DFT results

## rhombohedral yttrium oxychloride
r²SCAN+rVV10 results
calculated band gap: 4.7 eV

## Ruddlesden-Popper cesium tetrachlorocadmate
r²SCAN+rVV10 results
density: 3.74 g/cm³
energy above competing phases: -2 meV/atom
cohesive energy: 3.17 eV/atom